m-hafnium oxide, (Sr_Hf–Va_O) defect complex, charge -2, on the O site with 3 Hf at 2.04 to 2.14 Å, atom: O with 2 Hf at 1.95 to 2.04 Å and 1 Sr at 2.28 Å, 2.3 Å from the defect
functional: PBEsol ΔSCF on r²SCAN geometries
remark: such values missed their lab check
core-level O 1s binding-energy shift (relative to the same site in the perfect crystal): -1.04 eV
core-level O 1s binding-energy shift (relative to the mean over O's sites in the perfect crystal): -1.27 eV

3C-silicon carbide, Au_Si, net spin 3 μB at charge 0 and 2 μB at charge -1
functional: HISS
remark: the spin is unsure; such values missed their lab check
vertical emission energy if radiative (electron capture at charge 0): 0.53 eV
vertical photoionization energy (electron release from charge -1): 1.07 eV
vertical emission energy if radiative (hole capture at charge -1): 1.68 eV
vertical photoionization energy (hole release from charge 0): 2.22 eV

α-cristobalite SiO2(101) with 4.9 single silanols per nm², band of the Si-O stretch of OH bonded to Hf and Si (one mode per cell) at the reacting site before the step Hf-O-H* + SiMe3(NMe2) → Hf-O-SiMe3* + HNMe2 (earlier: HfCl4 binds at O-H and loses Cl as HCl, then H2O replaces the grafted group's Cl with OH, releasing HCl (three times)), 1.6 nm² cell
functional: PBEsol
remark: such values missed their lab check in r2SCAN+rVV10
harmonic wavenumber: 828 cm-1

a perfect crystal of bcc Mo, pulled normal to (431) at 0 K with the lateral lattice held and no shear, in its smallest cell, which allows no slip, tension positive
functional: PBEsol
normal stress (at 31.5% strain): 45.7 GPa
normal stress (at 33% strain): 45.7 GPa
normal stress (at 36% strain): 45.2 GPa
normal stress (at 39% strain): 44.4 GPa

interstitial O near the interface of amorphous HfO2 on amorphous In2O3, 3.4 Å into the amorphous HfO2 from interface 2, bonded to 3 Hf + 1 O at charge 0, bonded to 3 Hf at charge -2
functional: r2SCAN
remark: one site in one model; shallow levels aren't counted
stable charge across the gap of amorphous In2O3: 0.00 e

hexagonal lanthanum oxide, Ni_La, charge -2, spin 1/2, about C1 symmetry, nucleus: La with 7 O at 2.37 to 2.72 Å and 1 Ni at 3.02 Å, 3.02 Å from the atom with the most spin
functional: r²SCAN on HSE06 geometries
remark: hardly checked against measurements for such a metal; the isotropic part lacks core polarization
isotropic ¹³⁹La hyperfine coupling a: -7.92 MHz
axial ¹³⁹La hyperfine coupling b (A∥ = a + 2b): -0.85 MHz

outward H migration at ferromagnetic Co(0001), the most weakly bound atom of an adsorbed layer of 10.5 H atoms/nm² (5 per cell), with the others left on the surface, from its most stable site 2.15 to 4.3 Å deep to that up to 2.15 Å deep
functional: rev-vdW-DF2
remark: not checked against measurements
overall barrier (without zero-point energy): 0.62 eV
zero-point correction to the barrier: 0.02 eV
rate prefactor (300 °C): 9.3e+12 s⁻¹

Ru(0001) with 1 ML of H in fcc sites, N atom (bonded to 2 C and Si; N-C 1.48 Å, N-Si 1.77 Å) of intact adsorbed SiH2(NEt2)2, coverage 0.63 per nm²
functional: r²SCAN+rVV10
remark: at best metastable, as a reacted form is lower
height above the adsorbate-free surface's top heavy atom: 2.8 Å

rutile SnO2 (space group P42/mnm), Au on Sn's site, net spin 1 μB at charge 0 and 2 μB at charge -1
functional: HISS
remark: the spin is unsure; from an extrapolated curve; such barriers missed their lab check, and real ones can be far lower
classical capture barrier from the configuration-coordinate curves (hole capture at charge -1): 0.97 eV

amorphous In-Ga-Zn oxide (In:Ga:Zn = 2:2:1), mean spectrum of 64 random O atoms, defect-free, 1 eV broadening, energy scale calibrated to ZnO's measured peak
functional: r²SCAN with half a core hole
remark: not checked against measurements; a learned potential made the glass
peak cross-section of the O K-edge absorption (1st of 2 peaks): 0.91 Mb
peak cross-section of the O K-edge absorption (2nd of 2 peaks): 0.95 Mb

free-standing (1̄11) slab of monoclinic (P21/c) HfO₂ with 6 cation layers, with 2 H2O taken up on each face, doped with 1 Si for Hf per 44 Å² cell, dopants in the second cation layer
functional: r²SCAN on r²SCAN+rVV10 geometries
remark: not checked against measurements; sensitive to the arrangement of H
change on doping in the vacuum-level step (face near the dopants minus far face): -0.69 eV

germanium-I, (Bi_Ge–Va_Ge) defect complex, at the measured lattice, charge -2, spin 1/2, about Cs symmetry, nucleus: Ge with 4 Ge at 2.45 to 2.46 Å, 4.24 Å from the atom with the most spin, mean of 2 alike
functional: r²SCAN on HSE06 geometries
remark: probably depends on the cell's size; sensitive to the k-mesh; the isotropic part lacks core polarization
isotropic ⁷³Ge hyperfine coupling a: -3.60 MHz
axial ⁷³Ge hyperfine coupling b (A∥ = a + 2b): -1.12 MHz

amorphous oxide with a metal composition of In:Ga:Zn = 3:2:1, O atom (bonded to 2 In and 1 Ga at 1.84 to 2.16 Å), defect-free, quenched sample 7
functional: r2SCAN
remark: such values missed their lab check; a learned potential made the glass
quadrupole coupling C_Q of ¹⁷O: 2.55 MHz
field-gradient asymmetry η: 0.28

corundum (alumina), (Ga_Al–Va_Al) defect complex, charge -1, spin 1, about C1 symmetry, nucleus: O with 3 Al at 1.87 to 1.99 Å, with the most spin
functional: DD-PBE0 on HSE06 geometries
isotropic ¹⁷O hyperfine coupling a: -30.1 MHz
axial ¹⁷O hyperfine coupling b (A∥ = a + 2b): -64.9 MHz
quadrupole coupling eQVzz/h of ¹⁷O: -13.9 MHz
net spin on the atom (in its Voronoi cell): 0.844 electrons

S diffusion along the coincidence interface of Mo(001) with TiN(001), matched at 8:9 surface cells, rotated by 45°, TiN strained by -0.7% and -0.7%
functional: r2SCAN
remark: this method missed its lab check; an idealized interface
migration barrier of the pair of substitutional S and a vacancy on Mo sites (along [010]): 2.07 eV
migration barrier of the pair of substitutional S and a vacancy on Mo sites (along [-100]): 2.07 eV
migration barrier of the S interstitial or interstitialcy (along [010]): 1.39 eV
migration barrier of the S interstitial or interstitialcy (along [-100]): 1.39 eV

H-passivated Si(100)-2×1 surface made up of H–Si–Si–H dimers, band of the wag of H bonded to two B (mixed with the motion of the slab's own bonds; Si-B stretch of BH bonded to B and Si; the lower in wavenumber of 2 such; one mode per cell) at the reacting site after the step Si-H* + B2H6 → Si-B2H5* + H2, 1.2 nm² cell
functional: PBEsol
remark: not checked against measurements; the product may have lower forms
infrared intensity (per cell, field normal to the surface): 3.1 km/mol